Simulation summary

With HSE, we obtain for w-AlN:(Hf,C) with Hf substituting 8.33% of cations and C substituting 8.33% of anions (fully relaxed, single Al44Hf4C4N44 SQS) (remark: the same calculation in r2SCAN+rVV10 missed its lab check) an ordinary component of the high-frequency dielectric tensor, E ⊥ c of 4.57 and an electronic contribution-only relative permittivity ε_∞,33, 3 ∥ c of 4.88.

With r²SCAN+rVV10, we obtain for the reaction MoOF4 → MoOF4* (in which the surface's Si-H bond parts) on H-passivated Si(100)-2×1 with each dimer atom bonded to one H (1.18 nm² surface unit cell) (remark: its electronic state is in doubt) a TS imaginary frequency (lower bound) of 25 cm-1.

Calculations on a foreign Mo atom on the (0001) crystal face of Ru (ruthenium metal) (space group P6_3/mmc, #194) ((01-19) vicinal, no reconstruction, average terrace width 10.5 Å, alternating A/B steps, first-layer Mo_Ru at the base of step B (close-packed, triangular microfacet), 1 Mo/8.1 Å of step) with RPBE on rescaled PBEsol geometries yield a local magnetic moment on Mo of 0.0 μB.

With r²SCAN ΔSCF on r²SCAN+rVV10 geometries, we obtain for a Cl atom (bonded to 3 Pt of the surface) of the adsorbed product of the step HfCl4 → HfCl3* + Cl* on clean Pt(111) (surface concentration Γ = 0.94 nm⁻²) (remark: its lab check passed, but had no case like this; the program warned about the relaxation's electronic state; the product may have lower forms) a Cl 2p3/2 binding energy (referenced to the Fermi level, calibrated to one measured line) of 198.45 eV.

With B2GP-PLYP-D3(BJ)//ωB97X-D3(BJ), we obtain for the gas-phase dissociative electron attachment e⁻ + OsCp → Os⁻ + Cp (remark: not checked against measurements; a structure keeps a stray imaginary mode) a reaction threshold energy from thermochemistry at 0 K of 2.73 eV.

With transition-state theory on PBE0-D3(BJ), we obtain for the gas-phase reaction Zr(NEtMe)4 + HF → ZrF(NEtMe)3 + HNEtMe (remark: not checked against measurements; the reactants first form a complex; the barrier from the reactants' complex may be much higher; at the collision or kT/h limit) a log10 of the rate per molecule in s⁻¹ at a co-reactant partial pressure of 100 Pa and 200 °C of 6.9.

Calculations on C on Sn's site in α-SnO (space group P4/nmm) with r²SCAN+rVV10 yield a d_min(C–O), q = 0 of 1.32 Å and a C displacement from the ideal lattice site, charge state 0 of 1.00 Å.

Calculations on the aqueous cleavage of the Si-O bond of Si(OH)3-OAs(OH)2 (a cluster model of arsenic-doped oxide) by F⁻ (explicit solvation by 3 further H2O, 1 mol dm⁻³ etchant, by an associative mechanism) with ωB97M-V/C-PCM//B3LYP-D4 (remark: this method missed its lab check) yield a ΔG_RC relative to isolated reactants (T = 25 °C) of -4.3 kJ/mol, a Gibbs energy of activation Δ‡G for TS1 measured from the isolated reactants (formation of the Si-F bond, 25 °C) of 29.5 kJ/mol, a ΔG(INT) vs. separated reactants (adduct, 25 °C) of 8.3 kJ/mol, a ΔG(isolated reactants → transition state 2) for cleavage of the Si–O bond at 25 °C of 31.7 kJ/mol and a Gibbs energy ΔG of the post-reactive complex relative to the reactants at infinite separation (25 °C) of 9.4 kJ/mol.

Calculations on an O atom (in H2O; bonded to 2 H, and to Rh of the surface) of reacted H2O2 (split into O (on Rh) and H2O (on Rh)) on clean Rh(111) (surface concentration Γ = 1.01 nm⁻²) with r²SCAN on r²SCAN+rVV10 geometries (remark: other products may be lower) yield an atoms-in-molecules (AIM) charge on O in the ground state of -1.25 e, a Bader charge of O with the core hole (hole charge included) of -1.24 e and a Bader electrons gained by the adsorbate upon core-hole creation (overestimates the charge transfer) of 0.49.

With r²SCAN, we obtain for B_Si at the CoSi2(111)/3C-SiC(111) coincidence interface with Si termination on both sides (Si replaced by a solute atom 0.9 Å from the interface, coverage one solute per 1.10 nm², 9 and 13 surface cells matched, relative rotation 13.9°, SiC strained 1.5% and 1.5%) (remark: not checked against measurements; an idealized interface, with no sites tried inside the SiC; the solute relaxes over 1 Å off that site) a segregation energy relative to a substitutional site in bulk CoSi2 (negative = favorable segregation) of -1.02 eV.

With r²SCAN, we obtain for N on O's site in HfZrO4 (space group Cmmm) (on the 4g site with 1 Hf + 2 Zr neighbours at a mean 2.10 Å) a Bader charge on N for defect charge state q = +5 of 0.54 e, a Bader charge on N for defect charge state q = 0 of -1.29 e and a Bader charge on N for defect charge state q = -1 of -1.68 e.

With PBE0-D3(BJ), we obtain for the gas-phase reaction SiH2(CH3)2 → SiHCH3 + CH4 a TS imaginary mode frequency (absolute value) of 1220 cm-1, a Si-C bond length in the transition state (breaking bond) of 2.235 Å, a Si-H bond length in the transition state (breaking bond) of 1.518 Å and a C–H distance in the transition state, forming bond of 1.497 Å.

With r²SCAN-D4//ωB97X-D3(BJ), we obtain for the gas-phase dissociation (SiMe2O)3 → C5H15O3Si3 (SMILES C[Si]1O[Si](C)(C)O[Si](C)(C)O1) + CH3 (parent molecule: hexamethylcyclotrisiloxane) (remark: not checked against measurements) a BDE at 0 K of 3.77 eV.

With rev-vdW-DF2, we obtain for the band of the bend of OH bonded to Ge (2 modes per cell) at the reacting site after the step O-H* + MoO2Cl2 → O-MoO2Cl* + HCl on (2×1)-reconstructed Ge(100) surface with each dimer capped by one OH and one H and all OH on the same side of the row (1.3 nm² supercell) (remark: the product may have lower forms) an ω_harm (intensity-weighted mean) of 890 cm-1.

With rev-vdW-DF2, we obtain for Al(dmap)(CH3)2 adsorbed on Cu(111) (dmap: 1-dimethylamino-2-propoxide) a change in zero-point energy upon adsorption of 0 eV, a total net Bader charge summed over the adsorbate atoms of 0.00 e, a Δφ on adsorption at 1.41 nm² per adsorbate of -1.33 eV and a highest-frequency harmonic mode of the adsorbate of 3042 cm-1.

With transition-state theory on rev-vdW-DF2//r²SCAN+rVV10, we obtain for the reaction O-Mo(NtBu)2(NMe2)* + NH3 → O-Mo(NtBu)2(NH2)* + HNMe2 (co-reactant's ligand exchange; following O-H* + Mo(NtBu)2(NMe2)2 → O-Mo(NtBu)2(NMe2)* + HNMe2; the grafted Mo is bonded to one O of the surface) on α-cristobalite SiO2(101) with 4.9 Q3 silanols (single Si-OH) per nm² (surface cell area 1.63 nm²) (remark: r2SCAN+rVV10 missed its lab check on barriers; a higher saddle may lie on the way; a lower path may exist) a log10[k(300 °C)/s⁻¹], starting from the adsorbed state of 2.8 and a log10[k(400 °C)/s⁻¹], starting from the adsorbed state of 4.2.